| compound | symmetry | case | method | remark | distance between N and its nearest neighbor La in the 0 charge state [Å] | off-centre displacement of the N atom at charge 0 [Å] | distance between N and its nearest neighbor La in the -1 charge state [Å] | off-centre displacement of the N atom at charge -1 [Å] |
|---|---|---|---|---|---|---|---|---|
| cubic La2O3 | Ia-3 | N on O's site | DD-RSH-CAM | this charge state isn't settled | 2.48 | 0.07 | 2.37 | 0.02 |